First-principles data

compound & system & method & remark & work-function modification Δϕ due to the coating [eV] \\
\hline
unmodified copper (100) & ordered monolayer of the carboxylic acid C3H6O2 (R-COOH → RCOO* + ½ H2, R = ethyl), coverage 4.51 molecules nm⁻², 2 per surface cell & rev-vdW-DF2 & this kind of calculation missed its lab check; such changes were mostly too negative & -0.84 \\